Computed values

1. amorphous SiO₂ with a monoclinic HfO₂(001) overlayer, Hf atom (bonded to 6 O at 2.05 to 2.25 Å; 2.2 Å from the defect's centre; 4.1 Å into the monoclinic HfO2 from the interface) at an O vacancy (charge +1; spin moment 1 μB; 5.9 Å into the monoclinic HfO2 from the interface) in a stack: PBEsol ΔSCF on HSE06 geometries (remark: atoms' shifts narrowly missed their lab check; one small model of the interface; includes a move of the unpaired electrons, which photoemission may not show; the frozen core made Hf's shifts 21% too large in test molecules) final-state binding-energy shift ΔE_final of Hf 4f w.r.t. the interior average of pristine monoclinic-phase HfO₂ -0.29 eV
2. orthorhombic Hf₀.₅Zr₀.₅O₂(100) film on an amorphous SiO₂ substrate, Hf atom (bonded to 6 O at 2.08 to 2.19 Å; 2.2 Å from the defect's centre; 3.5 Å into the orthorhombic Hf0.5Zr0.5O2 from the interface) at an O vacancy (charge +1; spin moment 1 μB; 4.5 Å into the orthorhombic Hf0.5Zr0.5O2 from the interface) in a stack: PBEsol ΔSCF on HSE06 geometries (remark: atoms' shifts narrowly missed their lab check; one small model of the interface; the alloy is an ordered stand-in; includes a move of the unpaired electrons, which photoemission may not show; the frozen core made Hf's shifts 21% too large in test molecules) final-state (screening) component of the Hf 4f binding-energy shift with respect to the mean peak position inside the orthorhombic Hf₀.₅Zr₀.₅O₂ without the defect -0.30 eV